Computed values

Within hybrid DFT (HSE06), an O dangling bond (backed by one Si) with Cl in place of the O near the interface of SiO2 on Si(110) (5.8 Å into the amorphous SiO2 from interface 1) (remark: one site in one model; shallow levels aren't counted) is found to have a stable charge across the gap of Si of 0.00 e.